First-principles data

## α-cristobalite SiO2(101) with 4.9 single silanols per nm², band of the bend of CH bonded to two C and Hf (mixed with the C-C stretch of CH bonded to two C and Hf; the 2nd highest in wavenumber of 7 such; 2 modes per cell) at the reacting site after the step O-H* + Hf(MeCp)2Me(OMe) → O-Hf(MeCp)Me(OMe)* + MeCpH, 1.6 nm² cell
GGA-PBEsol results
remark: not checked against measurements; the product may have lower forms; rough, from few k-points
infrared intensity (per cell, summed over both in-plane directions): 2.2 km/mol

## clean 2×1-reconstructed Si(001) surface, band of the scissor of SiH2 bonded to Cl and Ge (one mode per cell) at the reacting site after the step SiH3Cl(g) → SiH2Cl* + H* (at neighbouring atoms of two dimers in one row (bare Si and bare Ge)), 2.4 nm² supercell
rev-vdW-DF2 results
remark: not checked against measurements; the product may have lower forms
infrared intensity (per cell, field normal to the surface): 23 km/mol

## β-Si3N4(0001) with 6.0 NH2 and 6.0 NH per nm², band of the rock of NH2 bonded to Hf and Si (mixed with the twist of NH2 bonded to Hf and Si; one mode per cell) at the reacting site before the step N-H* + N-HfCl3* → (N)2HfCl2* + HCl (earlier: HfCl4 binds at N-H and loses Cl as HCl), 1.5 nm² cell
rev-vdW-DF2 results
remark: not checked against measurements
infrared intensity (per cell, field normal to the surface): 0.0 km/mol